compound & symmetry & functional & formation energy [eV/atom] \\
\hline
GaAl4 & I4/m & DFT-r2SCAN & 0.04 \\
ZrCoP & Pnma & DFT-PBEsol & -1.28 \\